{"formula": "Sc2Mg2S2Se3", "sg": "P-3m1", "xc": "HSE06+D3", "calculated band gap [eV]": 2.19}
{"formula": "Bi4CaSrO8", "sg": "Cm", "case": "biaxially strained by +2.4% in the (100) plane, cell otherwise fixed", "xc": "PET-OMAD-S+D3(BJ) (machine-learned potential)", "strain energy [meV per atom]": 6.587, "average in-plane stress (σ_xx + σ_yy)/2 (tensile > 0) [GPa]": 2.530}
{"formula": "AgLiPd6Pt4", "sg": "I4/mmm", "xc": "DFT (r2SCAN)", "volume per atom [Å³/atom]": 15.0}
{"formula": "ZrCdAg2S4", "sg": "I-42m", "case": "-1.5% (100) biaxial strain", "xc": "DFT (r2SCAN)", "volume per atom [Å³/atom]": 24.4}
{"formula": "Fe2CdSiP", "sg": "I4mm", "xc": "DFT (r2SCAN)", "remark": "doubtful: the average over energy may be far from the value at the Fermi level itself, and can even change the other way", "average DOS within approximately ±0.2 eV of the Fermi level [states/eV per atom]": 0.792}
{"formula": "W4STe7", "sg": "P3m1", "xc": "r2SCAN+rVV10", "shear modulus (VRH average) [GPa]": 33.63, "modulus of elasticity (Hill average) [GPa]": 79.84, "stiffness matrix element C11 [GPa]": 150.7, "stiffness matrix element C12 [GPa]": 27.59, "stiffness matrix element C13 [GPa]": 11.47, "stiffness matrix element C33 [GPa]": 45.69}
{"formula": "half-Heusler SnPtSc", "xc": "PET-OMAD-S (machine-learned potential)", "remark": "without LO-TO splitting", "maximum zone-center phonon frequency (no LO-TO splitting) [cm-1]": 207}
{"formula": "ordered Mg0.6Hg0.4Se", "sg": "R3m", "xc": "DFT (r2SCAN)", "minimum optical phonon frequency ω_min at the Γ point (imaginary modes negative) [cm-1]": 18.05}
{"formula": "NbZr3N4", "sg": "Pmmm", "xc": "SOGGA11", "volume per atom [Å³/atom]": 11.5}
{"formula": "Y3InS6", "sg": "R3", "xc": "DFT (r2SCAN)", "formation energy [eV per atom]": -1.99}
{"formula": "Al2TlIn2Sb5", "sg": "Imm2", "xc": "r2SCAN0", "calculated E_g (direct) [eV]": 1.202}
{"formula": "AlCsTe2", "sg": "C2/c", "xc": "PET-OMAD-S (machine-learned potential)", "formation energy [eV per atom]": -0.80}